First-principles data

r2SCAN with spin–orbit coupling run on RhFr3Cl6 in C2/m, No. 12 finished: VB spin splitting = 0.00 meV, valence-band spin-splitting coefficient α = 0.00 eV Å, conduction band spin-splitting energy = 0.00 meV, k-linear conduction-band spin-splitting coefficient = 0.00 eV Å
r2SCAN with spin–orbit coupling run on C11H13Cl2N3O8 in P21, No. 4 finished: VB spin splitting = 0.00 meV, conduction band spin-splitting energy = 0.00 meV
r2SCAN with spin–orbit coupling run on MoNF3 in P-1, No. 2 finished: VB spin splitting = 0.00 meV, valence-band spin-splitting coefficient α = 0.00 eV Å, conduction band spin-splitting energy = 0.00 meV, k-linear conduction-band spin-splitting coefficient = 0.00 eV Å
r2SCAN with spin–orbit coupling run on Bi3SCl7 in P3m1, No. 156 finished: VB spin splitting = 8 meV, conduction band spin-splitting energy = 13 meV, k-linear conduction-band spin-splitting coefficient = 0.33 eV Å
r2SCAN with spin–orbit coupling run on Ba3SeF3 in R-3, No. 148 finished: VB spin splitting = 0.00 meV, valence-band spin-splitting coefficient α = 0.00 eV Å, conduction band spin-splitting energy = 0.00 meV, k-linear conduction-band spin-splitting coefficient = 0.00 eV Å
r2SCAN with spin–orbit coupling run on PbCa5Se6 in C2/m, No. 12 finished: VB spin splitting = 0.00 meV, valence-band spin-splitting coefficient α = 0.00 eV Å, conduction band spin-splitting energy = 0.00 meV, k-linear conduction-band spin-splitting coefficient = 0.00 eV Å
r2SCAN with spin–orbit coupling run on AuK6H2F3 in C2/m, No. 12 finished: VB spin splitting = 0.00 meV, valence-band spin-splitting coefficient α = 0.00 eV Å, conduction band spin-splitting energy = 0.00 meV, k-linear conduction-band spin-splitting coefficient = 0.00 eV Å
r2SCAN with spin–orbit coupling run on ScBa3Sb3 in P21/c, No. 14 finished: VB spin splitting = 0.00 meV, valence-band spin-splitting coefficient α = 0.00 eV Å, conduction band spin-splitting energy = 0.00 meV, k-linear conduction-band spin-splitting coefficient = 0.00 eV Å
r2SCAN with spin–orbit coupling run on YSI in Pmmn finished: VB spin splitting = 0.00 meV, valence-band spin-splitting coefficient α = 0.00 eV Å, conduction band spin-splitting energy = 0.00 meV, k-linear conduction-band spin-splitting coefficient = 0.00 eV Å
r2SCAN with spin–orbit coupling run on NaLiBa2H6 in Fm-3m finished: VB spin splitting = 0.00 meV, valence-band spin-splitting coefficient α = 0.00 eV Å, conduction band spin-splitting energy = 0.00 meV, k-linear conduction-band spin-splitting coefficient = 0.00 eV Å
r2SCAN with spin–orbit coupling run on C25H31O2Rh in P1, No. 1 finished: VB spin splitting = 14 meV, conduction band spin-splitting energy = 0.00 meV
r2SCAN with spin–orbit coupling run on Sn2Sr4Se9 in Pbam, No. 55 finished: VB spin splitting = 0.00 meV, valence-band spin-splitting coefficient α = 0.00 eV Å, conduction band spin-splitting energy = 0.00 meV, k-linear conduction-band spin-splitting coefficient = 0.00 eV Å
r2SCAN with spin–orbit coupling run on MgCs6Br8 in Fm-3m, No. 225 finished: VB spin splitting = 0.00 meV, valence-band spin-splitting coefficient α = 0.00 eV Å, conduction band spin-splitting energy = 0.00 meV, k-linear conduction-band spin-splitting coefficient = 0.00 eV Å
r2SCAN with spin–orbit coupling run on Ba6P3N in R-3, No. 148 finished: VB spin splitting = 0.00 meV, valence-band spin-splitting coefficient α = 0.00 eV Å, conduction band spin-splitting energy = 0.00 meV, k-linear conduction-band spin-splitting coefficient = 0.00 eV Å
r2SCAN with spin–orbit coupling run on C6H6F4N4O8 in P21/c, No. 14 finished: VB spin splitting = 0.00 meV, valence-band spin-splitting coefficient α = 0.00 eV Å, conduction band spin-splitting energy = 0.00 meV, k-linear conduction-band spin-splitting coefficient = 0.00 eV Å
r2SCAN with spin–orbit coupling run on PdRb4Si2O7 in P-1, No. 2 finished: VB spin splitting = 0.00 meV, valence-band spin-splitting coefficient α = 0.00 eV Å, conduction band spin-splitting energy = 0.00 meV, k-linear conduction-band spin-splitting coefficient = 0.00 eV Å
r2SCAN with spin–orbit coupling run on CdTl2Br3F in Immm, No. 71 finished: VB spin splitting = 0.00 meV, valence-band spin-splitting coefficient α = 0.00 eV Å, conduction band spin-splitting energy = 0.00 meV, k-linear conduction-band spin-splitting coefficient = 0.00 eV Å
r2SCAN with spin–orbit coupling run on 27H-SiC finished: VB spin splitting = 0.00 meV, conduction band spin-splitting energy = 0.00 meV
r2SCAN with spin–orbit coupling run on CuCoNa2H6 in P-3m1, No. 164 finished: VB spin splitting = 0.00 meV, valence-band spin-splitting coefficient α = 0.00 eV Å, conduction band spin-splitting energy = 0.00 meV, k-linear conduction-band spin-splitting coefficient = 0.00 eV Å
r2SCAN with spin–orbit coupling run on CsGeSbBr6 in P312, No. 149 finished: VB spin splitting = 43 meV, conduction band spin-splitting energy = 9 meV, k-linear conduction-band spin-splitting coefficient = 0.21 eV Å
r2SCAN with spin–orbit coupling run on ReSrO3 in C2/m, No. 12 finished: VB spin splitting = 0.00 meV, valence-band spin-splitting coefficient α = 0.00 eV Å, conduction band spin-splitting energy = 0.00 meV, k-linear conduction-band spin-splitting coefficient = 0.00 eV Å
r2SCAN with spin–orbit coupling run on CuFrO in Cmcm, No. 63 finished: VB spin splitting = 0.00 meV, valence-band spin-splitting coefficient α = 0.00 eV Å, conduction band spin-splitting energy = 0.00 meV, k-linear conduction-band spin-splitting coefficient = 0.00 eV Å
r2SCAN with spin–orbit coupling run on Sn4GeS6 in Cc finished: VB spin splitting = 0.00 meV, valence-band spin-splitting coefficient α = 0.06 eV Å, conduction band spin-splitting energy = 47 meV
r2SCAN with spin–orbit coupling run on RbK2ZrF7 in Cm finished: VB spin splitting = 0.00 meV, conduction band spin-splitting energy = 0.00 meV